DFT results

tetragonal BaSrCa2Zn in P4/mmm, #123 was studied in DFT-PBEsol, where its bulk modulus equals 18 GPa.

Within DFT-PBEsol, trigonal Al2BP2As in P3m1, #156 is found to have a bulk modulus of 95 GPa.

trigonal Hf5ZrO3 in P31m, #157 was studied in DFT-PBEsol, where its bulk modulus equals 187 GPa.

Within hybrid DFT (HSE06), orthorhombic SnSi5C2 in Amm2, #38 is found to have a bulk modulus of 118 GPa.

Within MACE-MPA-0 (machine-learned potential), hexagonal KGaO2 in P63/mmc, #194 is found to have a bulk modulus of 102 GPa.

MgHg3SeTe3 in R3m was studied in PET-MAD-S 1.6 (machine-learned potential), where its bulk modulus equals 40 GPa.

BaPbWO6 in P312 was studied in CHGNet 0.3.0+D3(BJ) (machine-learned potential), where its bulk modulus equals 79 GPa.

Within DFT-PBEsol, tetragonal SrAuAl3 in I4mm, #107 is found to have a bulk modulus of 74 GPa.

Within Hartree-Fock, monoclinic MgCdSi2Sb2As2 in C2, #5 is found to have a bulk modulus of 59 GPa.

Within DFT-PBEsol, tetragonal SrSiAs2 in I-42d, #122 is found to have a bulk modulus of 49 GPa.

Within DFT (r2SCAN), TaPtGe in P21/m is found to have a bulk modulus of 194 GPa.

tetragonal MgZrCu in P4/nmm, #129 was studied in DFT-PBEsol, where its bulk modulus equals 72 GPa.

tetragonal BaCa2Zn in P4/mmm, #123 was studied in DFT-PBEsol, where its bulk modulus equals 19 GPa.

monoclinic Au2In2S3Se in C2, #5 was studied in PET-MAD-S 1.6 (machine-learned potential), where its bulk modulus equals 24 GPa.

tetragonal MgScIrPt in P4mm, #99 was studied in PET-MAD-S 1.6 (machine-learned potential), where its bulk modulus equals 146 GPa.

Within DFT (r2SCAN), half-Heusler ScPdBi is found to have a bulk modulus of 96 GPa.